Calculated properties

- strontium americium vanadium oxide SrAm3V4O16 (P-4m2, #115): r2SCAN resistivity times mean free path along worst axis 188 ×10⁻¹⁶ Ω m², spin polarisation of current 43 %
- Sc2GeP (R-3m): r2SCAN resistivity times mean free path along worst axis 56.6 ×10⁻¹⁶ Ω m²
- Y2MgCu (Cmcm): r2SCAN resistivity times mean free path along worst axis 29.3 ×10⁻¹⁶ Ω m²
- Hf4SnGeN2 (P-6m2): r2SCAN resistivity times mean free path along worst axis 30.2 ×10⁻¹⁶ Ω m²
- La-Y-Ag-Bi compound LaYAg2Bi4 (P4mm, #99): r2SCAN+rVV10 resistivity times mean free path along worst axis 47.4 ×10⁻¹⁶ Ω m²
- Ca-Au-Zn compound Ca3Au4Zn2 (C2/m, #12): r2SCAN resistivity times mean free path along worst axis 20.9 ×10⁻¹⁶ Ω m²
- Y-Zr compound YZr5 (Cm, #8): r2SCAN resistivity times mean free path along worst axis 24.0 ×10⁻¹⁶ Ω m²
- zirconium tantalum germanide Zr2TaGe2 (P4/mbm, #127): r2SCAN resistivity times mean free path along worst axis 22.9 ×10⁻¹⁶ Ω m²
- Ir-Hf-Ga compound Ir2HfGa (I4/mmm, #139): r2SCAN resistivity times mean free path along worst axis 74.4 ×10⁻¹⁶ Ω m²
- Ti-Ni compound TiNi3 (P63/mmc, #194): r2SCAN resistivity times mean free path along worst axis 55.3 ×10⁻¹⁶ Ω m²
- Zr-Pd-Zn compound Zr3Pd4Zn2 (C2/m, #12): r2SCAN resistivity times mean free path along worst axis 20.5 ×10⁻¹⁶ Ω m²
- rhodium aluminum germanide Rh2Al8Ge (C2/m, #12): r2SCAN resistivity times mean free path along worst axis 24.3 ×10⁻¹⁶ Ω m²